[HSE06 on r²SCAN+rVV10 geometries] WSe2 (6L, AbA-BcB-AbA-BcB-CaC-AbA), site order: bottom to top, uppercase = anion (remark: not checked against measurements): share of the valence band maximum on layer 6 from the bottom = 12 %, conduction band minimum relative to the vacuum above (at 0.56 of the way from Γ to K) = -3.709 eV, share of the conduction band minimum on layer 1 from the bottom = 9 %, share of the conduction band minimum on layer 2 from the bottom = 22 %, share of the conduction band minimum on layer 3 from the bottom = 36 %, share of the conduction band minimum on layer 4 from the bottom = 23 %
[PBEsol ΔSCF on r²SCAN+rVV10 geometries] AlN(0001) with a 3:4 ratio of adsorbed F to top-layer Al, surface Al atom (bonded to 3 N and F; 1.8 Å below the adsorbate-free surface's top heavy atom; Al-N 1.87 to 1.93 Å, Al-F 1.91 Å) beside intact adsorbed Hf(NMe2)4, areal coverage of 1.00 per square nanometer (remark: its lab check passed, but had no case like this; the slab has an unscreened polarization field; partly dissociated, with a bond stretched by over 18%; the slab's own field lowers the top's lines by roughly 0.55 eV against the substrate's; its calibration, in a metal, may not carry over; a bond of the surface opens): core-level Al 2p3/2 binding energy (from the vacuum level of the adsorbate-free surface, calibrated to one measured line) = 80.56 eV
[HISS] 2H-WS2, point defect H_i, N↑ − N↓ equivalent to 0 μB at q = +1 and 1 μB at q = 0, higher-lying local minimum at q = +1 (remark: one vibration describes it poorly; such values missed their lab check): Huang Rhys factor (charge +1, from the geometry of charge 0) = 13, effective phonon energy (charge +1, along the +1/0 configuration coordinate) = 62 meV, effective phonon energy (charge 0, along the +1/0 configuration coordinate) = 60 meV
[PBEsol on HSE06 geometries] bixbyite In2O3, vanadium incorporated on the indium sublattice, charge +1, spin 1/2, on the In site with 6 O at a mean 2.19 Å, about C2 symmetry, nucleus: V with 6 O at 1.88 to 2.19 Å, part of the defect and with the most spin (remark: transition-metal guests' couplings missed their lab check; the orbital term is left out, and may be large): isotropic ⁵¹V hyperfine coupling a = -91.6 MHz, axial ⁵¹V hyperfine coupling b (A∥ = a + 2b) = -82.9 MHz
[HSE06-D3(BJ)//r²SCAN+rVV10] (001) facet of SnF4, ligand transfer F* + Sn(acac)2 → acac* + SnF(acac), which hands acac to a top Sn atom (originally bonded to 6 F), 1.65 nm² surface cell (remark: not checked against measurements): reaction energy (from the separated reactants to the separated products) = -0.76 eV, reaction energy (from the separated reactants to the adsorbed products, before desorption) = -1.55 eV, desorption energy of the gaseous product = 0.79 eV
[HISS] Si vacancy with added 3 H near the interface of SiO2 on 4H-SiC(11-20), 2.3 Å deep in the 4H-SiC, measured from interface 1 (remark: one site in one model; the defect moves or rebonds away from this site; its rebonding leaves an atom further out short of a bond; not checked against measurements): binding energy (positive if bound) relative to 3 free H atoms (charge +1 before and after) = 9.21 eV, binding energy (positive if bound) relative to 3 free H atoms (Fermi level at the VBM of 4H-SiC) = 8.03 eV, binding energy (positive if bound) relative to 3 free H atoms (Fermi level at mid-gap of 4H-SiC) = 11.13 eV
[RPBE] Ta at the coincidence interface of Rh(111) with Ta-terminated WC-type TaN(0001), 1.00 nm² of interface per solute atom, surface cell ratio 16:13, relative rotation 13.9°, residual TaN strain 1.5% / 1.5% (remark: the same calculation in r2SCAN missed its lab check; an idealized interface, with no sites tried inside the TaN; the conductor would break within itself first): Rice-Wang change in the work of separation per solute atom (negative if embrittling) (solute on the Rh fracture surface) = -0.43 eV
[hybrid DFT (HSE06)] nitrided SiO2 film on the Si(001) substrate, Si atom (bonded to 1 O at 1.69 Å, 1 N at 1.75 Å and 2 Si at 2.33 to 2.36 Å; bonded to the added O; 1.2 Å into the Si from the interface) at a regular Si-Si bond with added H and OH (charge 0; 1.0 Å into the Si from the interface) in a stack (remark: one small model of the interface): intrinsic-atomic-orbital (IAO) charge of Si (ground state) = 0.90 e
[ωB97M-V/SMD//B3LYP-D4] cleavage of the Ga–O bond in the Ga(OH)2(H2O)–OSn(OH)3 cluster (a model of In, Ga, Zn or Sn oxide, e.g. IGZO or ITO) by aqueous HF, 1 M etchant, 3 more waters treated explicitly, bond from the metal to the incoming group forms first (remark: this method missed its lab check; the metal has fewer neighbors than in many solids, so may react far more easily than its film; the metal may hold too few waters; ωB97M-V's barriers on metals are below measured ones; forms with a further bridge, which can be much lower, were left out): gas-phase electronic part of the Gibbs energy barrier at 25 °C = 62.5 kJ/mol, continuum solvation part of the Gibbs energy barrier at 25 °C = -18.9 kJ/mol, zero-point part of the Gibbs energy barrier at 25 °C = -8.2 kJ/mol, thermal enthalpy part of the Gibbs energy barrier at 25 °C = 0.0 kJ/mol, entropic (-TΔS) part of the Gibbs energy barrier at 25 °C = -1.2 kJ/mol
[ωB97M-V//r²SCAN+rVV10] α-AlF3(01-12), six-coordinated site, reaction Al(acac)2* + F* + Sn(acac)2(g) → Al(acac)3* + SnF(acac)(g) at a top Al atom (originally bonded to 6 F), 1.92 nm² surface cell (remark: not checked against measurements; a state may be metastable; crowded by its periodic images): reaction energy of the ligand's uptake = 0.64 eV
[ωB97M-V//ωB97X-D3(BJ)] gas-phase ligand exchange between SiHI2CH3 and Al(CH3)3 to form SiI2(CH3)2 and AlH(CH3)2 (remark: not checked against measurements): activation enthalpy at 298 K (from separated reactants, singlet path) = 80.0 kJ/mol
[rev-vdW-DF2] RuCl4 adsorbed on Ru/Si-terminated CsCl-type RuSi(110) precovered with 7.2 CH3 per nm², 0.97 nm² cell (remark: this method missed its lab check on clean surfaces; the surface itself rearranges; the layer rearranges into a higher form than its reference, and a lower one may exist): adsorption energy (negative if bound) = -1.84 eV, change in adsorption energy from the clean surface (positive if weaker) = 2.51 eV
[HSE06-D3(BJ)//r²SCAN+rVV10 with a ωB97M-V cluster correction] α-cristobalite SiO2(101) with 4.9 single silanols per nm², etch step (*O)SiF3 + H2O(g) + H2O(g) → *OH + H2O(g) + SiF3(OH)(g) (H2O breaking the last Si-O back bond, with a second H2O as the proton's relay; once the site has reacted with 2 HF), 1.63 nm² cell (remark: r2SCAN+rVV10 missed its lab check on barriers; a higher saddle may lie on the way; the saddle covers only a later part of the step): activation barrier (from the adsorbed state) = 1.23 eV, transition-state energy (relative to the separated reactants) = -0.20 eV, overall barrier (largest rise from any state to a later one, desorption included) = 1.65 eV
[HSE06 at r²SCAN's lattice] theta-Al2O3 (C2/m), Si on Al's site next to a vacancy of O, charge 0, at a 3-fold site of O, C1 symmetry: mean distance from Si to 3 O neighbours (for the defect's Si) = 1.724 Å
[DFT (r2SCAN)] zinc blende GaAs (F-43m), (B_Ga–Vac_As) defect complex, N↑ − N↓ equivalent to 0 μB at q = +1 and 1 μB at q = 0, higher-lying local minimum at q = 0 (remark: such values missed their lab check): emission width at 0 K (hole capture at charge 0) = 0.16 eV
[DFT (r2SCAN)] Ga2O3 (C2/m), (101) facet, β-gallia-type structure, axes b < c < a, β = 104°, 16.4 Å slab, relaxed in the 1×1 cell, a corrugated cut whose sides interlock by 1.27 Å, with Ga outermost on both sides (remark: may depend on the slab's thickness; the clean faces are a reconstruction, which may need heat to form; may be a surface state): depth of the highest filled level below the vacuum level = 7.24 eV